Computed values

formula & system & functional & remark & result \\
\hline
non-crystalline In$_{2}$O$_{3}$ & one H2 molecule, at one cell's bottleneck, in a ring of 3 In and 3 O atoms, centred 1.81 Å from the nearest atom of the undisturbed glass, closest contact H to O 1.71 Å & r2SCAN+rVV10 & not checked against measurements; a learned potential made the glass; for the intact gas, which may also react with the glass; the barrier is only a lower bound for its path & E$_{a}$ for permeation (highest transition state on the easiest route through the glass vs. the free gas) 2.40 eV; migration barrier from the lowest-energy site to the highest saddle point on the most favorable path through the glass 1.86 eV; change in the permeation barrier due to zero-point motion 0.21 eV \\
non-crystalline As$_{2}$Se$_{3}$ & one HF molecule, at the bottleneck of one simulation cell, centered 1.81 Å from the nearest atom of the unperturbed glass, shortest guest–host contact H···Se 2.14 Å & r2SCAN+rVV10 & not checked against measurements; a learned potential made the glass; a lower path may be missing & E$_{a}$ for permeation (highest transition state on the easiest route through the glass vs. the free gas) 0.25 eV; migration barrier from the lowest-energy site to the highest saddle point on the most favorable path through the glass 0.76 eV; change in the permeation barrier due to zero-point motion 0.04 eV \\
non-crystalline GeO$_{2}$ & one H2O molecule, at one cell's bottleneck, in a ring of 11 Ge and 11 O atoms, centred 2.18 Å from the nearest atom of the undisturbed glass, closest contact H to O 1.89 Å & r2SCAN on r2SCAN+rVV10 geometries & not checked against measurements; a learned potential made the glass & E$_{a}$ for permeation (highest transition state on the easiest route through the glass vs. the free gas) -0.03 eV; migration barrier from the lowest-energy site to the highest saddle point on the most favorable path through the glass 0.72 eV \\
non-crystalline MgAl$_{2}$O$_{4}$ & one H2 molecule, at one cell's bottleneck, in a ring of 2 Al, 2 Mg and 4 O atoms, centred 1.86 Å from the nearest atom of the undisturbed glass, closest contact H to O 1.84 Å & r2SCAN+rVV10 & not checked against measurements; a learned potential made the glass & E$_{a}$ for permeation (highest transition state on the easiest route through the glass vs. the free gas) 1.51 eV; migration barrier from the lowest-energy site to the highest saddle point on the most favorable path through the glass 1.60 eV; change in the permeation barrier due to zero-point motion 0.20 eV \\
non-crystalline GeSe & one H2O molecule, at the bottleneck of one simulation cell, centered 1.66 Å from the nearest atom of the unperturbed glass, shortest guest–host contact H···Se 2.19 Å & r2SCAN on r2SCAN+rVV10 geometries & not checked against measurements; a learned potential made the glass; a lower path may be missing & E$_{a}$ for permeation (highest transition state on the easiest route through the glass vs. the free gas) 1.01 eV; migration barrier from the lowest-energy site to the highest saddle point on the most favorable path through the glass 1.34 eV \\
non-crystalline Nb$_{2}$O$_{5}$ & one N2 molecule, at one cell's bottleneck, in a ring of 6 Nb and 6 O atoms, centred 2.14 Å from the nearest atom of the undisturbed glass, closest contact N to O 2.55 Å & r2SCAN on r2SCAN+rVV10 geometries & not checked against measurements; a learned potential made the glass; bonds of the glass change & E$_{a}$ for permeation (highest transition state on the easiest route through the glass vs. the free gas) 1.03 eV; migration barrier from the lowest-energy site to the highest saddle point on the most favorable path through the glass 1.18 eV \\
non-crystalline ZrSiO$_{4}$ & one triplet O2 molecule & r2SCAN on r2SCAN+rVV10 geometries & not checked against measurements; a learned potential made the glass; the search can miss sites where the gas takes an electron or reacts; in some cells a lower path may be missing & gas permeation barrier, taken as the maximum insertion energy along the easiest path through the glass with respect to the free gas (median of 5 supercells) 2.31 eV; median diffusion activation energy E$_{D}$ (5 cells, maximum along the most favourable pathway through the glass, measured from the most stable site) 1.93 eV \\
non-crystalline TiSi$_{2}$O$_{6}$ & one NH3 molecule, at one cell's bottleneck, in a ring of 1 Ti, 7 Si and 8 O atoms, centred 1.71 Å from the nearest atom of the undisturbed glass, closest contact H to O 1.98 Å & rev-vdW-DF2 on r2SCAN+rVV10 geometries & not checked against measurements; a learned potential made the glass; a lower path may be missing & E$_{a}$ for permeation (highest transition state on the easiest route through the glass vs. the free gas) 0.89 eV; migration barrier from the lowest-energy site to the highest saddle point on the most favorable path through the glass 2.33 eV \\
non-crystalline CaMgSi$_{2}$O$_{6}$ & one N2 molecule, at one cell's bottleneck, in a ring of 1 Ca, 1 Mg, 3 Si and 5 O atoms, centred 1.49 Å from the nearest atom of the undisturbed glass, closest contact N to O 2.34 Å & r2SCAN+rVV10 & not checked against measurements; a learned potential made the glass; bonds of the glass change; a lower path may be missing & E$_{a}$ for permeation (highest transition state on the easiest route through the glass vs. the free gas) 3.25 eV; migration barrier from the lowest-energy site to the highest saddle point on the most favorable path through the glass 2.72 eV; change in the permeation barrier due to zero-point motion 0.07 eV \\
non-crystalline TiO$_{2}$ & one triplet O2 molecule, at one cell's bottleneck, in a ring of 5 Ti and 5 O atoms, centred 1.63 Å from the nearest atom of the undisturbed glass, closest contact O to O 2.26 Å & r2SCAN+rVV10 & not checked against measurements; a learned potential made the glass; bonds of the glass change; the search can miss sites where the gas takes an electron or reacts & E$_{a}$ for permeation (highest transition state on the easiest route through the glass vs. the free gas) 2.52 eV; migration barrier from the lowest-energy site to the highest saddle point on the most favorable path through the glass 2.47 eV; change in the permeation barrier due to zero-point motion 0.05 eV \\
non-crystalline ZrO$_{2}$ & one triplet O2 molecule, at the bottleneck of one simulation cell, centered 0.95 Å from the nearest atom of the unperturbed glass, shortest guest–host contact O···Zr 2.18 Å & r2SCAN on r2SCAN+rVV10 geometries & not checked against measurements; a learned potential made the glass; bonds of the glass change; the search can miss sites where the gas takes an electron or reacts; for the intact gas, which may also react with the glass; the gas reacts beyond the saddle; a structure isn't fully relaxed; the gas is partly an ion, which semilocal DFT favours; some of the gas's spin passes to the glass; the top is approximate, as no saddle converged & E$_{a}$ for permeation (highest transition state on the easiest route through the glass vs. the free gas) 3.41 eV; migration barrier from the lowest-energy site to the highest saddle point on the most favorable path through the glass 2.28 eV \\
normal-density amorphous SiO$_{2}$ generated by bond switching & one HF molecule, at one cell's bottleneck, in a ring of 8 Si and 8 O atoms, centred 2.02 Å from the nearest atom of the undisturbed glass, closest contact H to O 1.50 Å & r2SCAN+rVV10 & not checked against measurements; the glass is a bond-switching model & E$_{a}$ for permeation (highest transition state on the easiest route through the glass vs. the free gas) 0.21 eV; migration barrier from the lowest-energy site to the highest saddle point on the most favorable path through the glass 0.80 eV; change in the permeation barrier due to zero-point motion 0.09 eV \\
amorphous GeS2 & one N2 molecule, at one cell's bottleneck, centred 2.48 Å from the nearest atom of the undisturbed glass, closest contact N to S 2.76 Å & r2SCAN+rVV10 & not checked against measurements; a learned potential made the glass; one of the path's saddles is unconfirmed, so the barrier may be too low & E$_{a}$ for permeation (highest transition state on the easiest route through the glass vs. the free gas) 0.50 eV; migration barrier from the lowest-energy site to the highest saddle point on the most favorable path through the glass 0.71 eV; change in the permeation barrier due to zero-point motion 0.04 eV \\
amorphous SiO_x (x = 1.5) in a supercell of composition Si$_{44}$O$_{66}$ & one N2 molecule, at one cell's bottleneck, in a ring of 6 Si and 6 O atoms, centred 1.96 Å from the nearest atom of the undisturbed glass, closest contact N to O 2.44 Å & r2SCAN+rVV10 & not checked against measurements; the glass is a bond-switching model & E$_{a}$ for permeation (highest transition state on the easiest route through the glass vs. the free gas) 1.63 eV; migration barrier from the lowest-energy site to the highest saddle point on the most favorable path through the glass 1.96 eV; change in the permeation barrier due to zero-point motion 0.06 eV \\
a-SiOCN containing 11 at.% H (Si$_{40}$O$_{40}$N$_{18}$C$_{10}$H$_{14}$ cell) & one Ne atom, at one cell's bottleneck, in a ring of 8 Si, 2 C, 1 N and 5 O atoms, centred 2.07 Å from the nearest atom of the undisturbed glass, closest contact Ne to H 2.28 Å & PBE0-D3(BJ) on r2SCAN+rVV10 geometries & not checked against measurements; the glass is a bond-switching model & E$_{a}$ for permeation (highest transition state on the easiest route through the glass vs. the free gas) 0.44 eV; migration barrier from the lowest-energy site to the highest saddle point on the most favorable path through the glass 0.53 eV \\
amorphous GeSe2 & one Ne atom, at one cell's bottleneck, in a ring of 11 Ge and 11 Se atoms, centred 2.49 Å from the nearest atom of the undisturbed glass, closest contact Ne to Se 2.75 Å & PBE0-D3(BJ) on r2SCAN+rVV10 geometries & not checked against measurements; a learned potential made the glass; the top is approximate, as no saddle converged & E$_{a}$ for permeation (highest transition state on the easiest route through the glass vs. the free gas) 0.30 eV; migration barrier from the lowest-energy site to the highest saddle point on the most favorable path through the glass 0.38 eV \\
amorphous SiOₓ with x = 1.75 (modelled as Si40O70) & one NH3 molecule & rev-vdW-DF2 on r2SCAN+rVV10 geometries & not checked against measurements; the glass is a bond-switching model; in some cells a lower path may be missing & gas permeation barrier, taken as the maximum insertion energy along the easiest path through the glass with respect to the free gas (median of 5 supercells) 0.53 eV; median diffusion activation energy E$_{D}$ (5 cells, maximum along the most favourable pathway through the glass, measured from the most stable site) 1.16 eV \\
amorphous InGaZnO4 & one N2 molecule & r2SCAN+rVV10 & not checked against measurements; a learned potential made the glass; in some cells the gas reacts beyond the saddle, or the gas is partly an ion, which semilocal DFT favours, or a lower path may be missing, or what the saddle joins is unconfirmed, or the barrier is only a lower bound for its path, or one of the path's saddles is unconfirmed, so the barrier may be too low & gas permeation barrier, taken as the maximum insertion energy along the easiest path through the glass with respect to the free gas (median of 5 supercells) 3.77 eV; ZPE-corrected permeation barrier (highest point on the lowest-barrier path through the glass, relative to the free gas, median of 5 cells) 3.84 eV; median diffusion activation energy E$_{D}$ (5 cells, maximum along the most favourable pathway through the glass, measured from the most stable site) 2.75 eV; diffusion barrier height ΔE‡ + ΔZPE (highest point of the easiest path through the glass minus the lowest site, median of 5 cells) 2.74 eV \\
non-crystalline HfAl$_{2}$O$_{5}$ & one Kr atom, at one cell's bottleneck, in a ring of 4 Al, 1 Hf and 5 O atoms, centred 1 Å from the nearest atom of the undisturbed glass, closest contact Kr to O 2.55 Å & r2SCAN on r2SCAN+rVV10 geometries & not checked against measurements; a learned potential made the glass; bonds of the glass change; one of the path's saddles is unconfirmed, so the barrier may be too low; a lower path may be missing & E$_{a}$ for permeation (highest transition state on the easiest route through the glass vs. the free gas) 7.00 eV \\
amorphous Hf2Si2O5N2 & one He atom & PBE0-D3(BJ) on r2SCAN+rVV10 geometries & not checked against measurements; a learned potential made the glass & gas permeation barrier, taken as the maximum insertion energy along the easiest path through the glass with respect to the free gas (median of 5 supercells) 0.81 eV \\
non-crystalline SnO$_{2}$ & one triplet O2 molecule & rev-vdW-DF2 on r2SCAN+rVV10 geometries & not checked against measurements; a learned potential made the glass; the search can miss sites where the gas takes an electron or reacts; in some cells the gas is partly an ion, which semilocal DFT favours, or some of the gas's spin passes to the glass, or a lower path may be missing, or what the saddle joins is unconfirmed, or the barrier is only a lower bound for its path, or the top is approximate, as no saddle converged, or one of the path's saddles is unconfirmed, so the barrier may be too low & gas permeation barrier, taken as the maximum insertion energy along the easiest path through the glass with respect to the free gas (median of 5 supercells) 3.74 eV; median diffusion activation energy E$_{D}$ (5 cells, maximum along the most favourable pathway through the glass, measured from the most stable site) 2.31 eV \\
non-crystalline ZnSnO$_{3}$ & one Ne atom, at one cell's bottleneck, in a ring of 4 Sn, 1 Zn and 5 O atoms, centred 1.63 Å from the nearest atom of the undisturbed glass, closest contact Ne to O 2.20 Å & rev-vdW-DF2 on r2SCAN+rVV10 geometries & not checked against measurements; a learned potential made the glass; the energy may include a settling of the glass & E$_{a}$ for permeation (highest transition state on the easiest route through the glass vs. the free gas) 2.20 eV \\
amorphous Ta3N5 & one He atom & r2SCAN on r2SCAN+rVV10 geometries & not checked against measurements; a learned potential made the glass & gas permeation barrier, taken as the maximum insertion energy along the easiest path through the glass with respect to the free gas (median of 5 supercells) 1.81 eV \\
silicon-rich amorphous SiN:H containing 13 at.% hydrogen (modeled as Si$_{52}$N$_{56}$H$_{16}$) & one NH3 molecule, at one cell's bottleneck, in a ring of 8 Si and 7 N atoms, centred 1.47 Å from the nearest atom of the undisturbed glass, closest contact H to H 1.57 Å & PBE0-D3(BJ) on r2SCAN+rVV10 geometries & not checked against measurements; the glass is a bond-switching model; for the intact gas, which may also react with the glass; one of the path's saddles is unconfirmed, so the barrier may be too low; a lower path may be missing & E$_{a}$ for permeation (highest transition state on the easiest route through the glass vs. the free gas) 2.90 eV; migration barrier from the lowest-energy site to the highest saddle point on the most favorable path through the glass 3.55 eV \\